First-principles data

| Compound | Space group | Case | Functional | Remark | Result |
|---|---|---|---|---|---|
| AlCuPtTi | F$\bar{4}$3m | neutral Ti$_{Pt}$ center, cell size N$_{atoms}$ = 32 | r2SCAN+SOC | - | near-Fermi-level density of states (DOS, window half-width ≈ 0.4 eV) 0.615 states/eV per atom |
| NbW3S7Se | Cm | Sb substituting for S (site 4 of 7), 1 in 14 | r2SCAN | - | near-Fermi-level density of states (DOS, window half-width ≈ 0.4 eV) 0.264 states/eV per atom |
| IrTaSi | Pnma | Pb$_{Ir}$ center, 1-in-8 replacement | HSEsol | - | near-Fermi-level density of states (DOS, window half-width ≈ 0.4 eV) 0.297 states/eV per atom |
| Cr3Si-type trimolybdenum silicide | - | Pd$_{Si}$ center, Pd doping level: 12.5% | HSE06 | - | near-Fermi-level density of states (DOS, window half-width ≈ 0.4 eV) 0.382 states/eV per atom |
| Sn$_{3}$Au$_{2}$Pd | R$\bar{3}$c | - | SOGGA | - | near-Fermi-level density of states (DOS, window half-width ≈ 0.4 eV) 0.361 states/eV per atom |
| NiVGe | Pnma | - | LDA (VWN) | - | near-Fermi-level density of states (DOS, window half-width ≈ 0.4 eV) 0.823 states/eV per atom |
| RuW$_{2}$Ta$_{2}$ | I4/mmm | Mn$_{Ru}$ center, 1-in-5 replacement | r2SCAN | doubtful: a missing or small moment may come from starting with too little spin, or none | near-Fermi-level density of states (DOS, window half-width ≈ 0.4 eV) 0.567 states/eV per atom |
| Co$_{3}$MnLa$_{2}$As$_{4}$ | P$\bar{4}$m2 | - | PBEsol | not the ground state | near-Fermi-level density of states (DOS, window half-width ≈ 0.4 eV) 0.689 states/eV per atom; spin polarization near the Fermi level 0.40 %; largest single-site spin moment (m$_{max}$) 2.923 Bohr magnetons |
| Ga$_{7}$AuLa$_{2}$ | P$\bar{4}$m2 | Cu$_{Au}$ center, 1-in-4 replacement | r2SCAN | - | near-Fermi-level density of states (DOS, window half-width ≈ 0.4 eV) 0.274 states/eV per atom |
| TaC | I4/mmm | under -1.6% of biaxial strain in the (001) plane | PBEsol | - | near-Fermi-level density of states (DOS, window half-width ≈ 0.4 eV) 0.300 states/eV per atom |
| Ta2Nb4As3P3 | Cm | O substituting for P (next to 5 Nb and 1 Ta), 1 in 9 | BEEF-vdW | - | near-Fermi-level density of states (DOS, window half-width ≈ 0.4 eV) 0.289 states/eV per atom |
| ZrMo3C2N2 | C2/m | - | r2SCAN-L | - | near-Fermi-level density of states (DOS, window half-width ≈ 0.4 eV) 0.310 states/eV per atom |
| In$_{2}$Ba$_{4}$Te$_{3}$Se$_{5}$ | P1 | - | AM05 | - | near-Fermi-level density of states (DOS, window half-width ≈ 0.4 eV) 0.081 states/eV per atom |
| SnRu$_{5}$Sc$_{6}$ | Immm | - | r2SCAN | - | near-Fermi-level density of states (DOS, window half-width ≈ 0.4 eV) 0.397 states/eV per atom |
| Sc$_{3}$Te$_{4}$ | Pbam | I$_{Te}$ center (4-fold site), 1-in-16 replacement | HSE06 | - | near-Fermi-level density of states (DOS, window half-width ≈ 0.4 eV) 0.302 states/eV per atom |
| La2Rh3Al | R-3m | neutral La-on-Al antisite, 24-atom cell | PBEsol | - | near-Fermi-level density of states (DOS, window half-width ≈ 0.4 eV) 0.537 states/eV per atom |
| D019 titanium trialuminide | - | neutral V$_{Al}$ center, cell size N$_{atoms}$ = 48 | PBEsol | - | near-Fermi-level density of states (DOS, window half-width ≈ 0.4 eV) 0.570 states/eV per atom |
| ZnAu$_{3}$ | P$\bar{6}$m2 | - | LDA | doubtful | near-Fermi-level density of states (DOS, window half-width ≈ 0.4 eV) 0.382 states/eV per atom |
| Ni$_{2}$LaGeN | C2/c | neutral V$_{Ge}$ center, cell size N$_{atoms}$ = 30 | HSE06 | - | near-Fermi-level density of states (DOS, window half-width ≈ 0.4 eV) 0.389 states/eV per atom |
| AlGaZr$_{6}$ | P$\bar{6}$m2 | - | LDA | - | near-Fermi-level density of states (DOS, window half-width ≈ 0.4 eV) 0.909 states/eV per atom |
| Zn$_{8}$MoTa$_{3}$ | P3m1 | Cu$_{Zn}$ center (site 1 of 4), 1-in-24 replacement | r2SCAN | - | near-Fermi-level density of states (DOS, window half-width ≈ 0.4 eV) 0.379 states/eV per atom |
| InIr$_{2}$Sr$_{2}$Si | P4mm | - | LDA | - | near-Fermi-level density of states (DOS, window half-width ≈ 0.4 eV) 0.466 states/eV per atom |
| GaTi$_{2}$N MAX phase | - | Bi$_{Ga}$ center, 1-in-8 replacement | HSE03 | - | near-Fermi-level density of states (DOS, window half-width ≈ 0.4 eV) 0.364 states/eV per atom |
| Hf$_{5}$ScN$_{5}$ | P$\bar{1}$ | P$_{N}$ center (site 2 of 3), 1-in-15 replacement | r2SCAN | - | near-Fermi-level density of states (DOS, window half-width ≈ 0.4 eV) 0.316 states/eV per atom |